Simulation summary

hydrogen-passivated Si₀.₅Ge₀.₅(100)-2×1 surface with a single H bonded to every dimer atom, etch step (*Si)SiF3 + HF(g) + H2O(g) → *SiH + H2O(g) + SiF4(g) (HF breaking the last Si-Si back bond, with H2O as the proton's relay; once the site has reacted with 2 HF), 1.22 nm² cell, at the silicon atom that initially has bonds of 1.58, 1.59 and 1.59 Å to fluorine and 2.33 Å to silicon and loses the 2.33 Å bond by r2SCAN+rVV10 (remark: may include the relief of strain in an etched pit; one random arrangement of the alloy) => change in perpendicular dipole moment per cell from the starting surface to the end of the step (positive towards the vacuum, any evolved gas removed) 0.20 e Å
one Ag atom on a free-standing trigonal-prismatic (1H) MoSe₂ monolayer missing one Se atom from its upper face by r2SCAN+rVV10 (remark: not checked against measurements) => crossing barrier from the upper face to the lower face, with the landed adatom as initial state 4.81 eV, ΔE‡ for upward passage through the sheet, relative to the landing site on the lower face 3.11 eV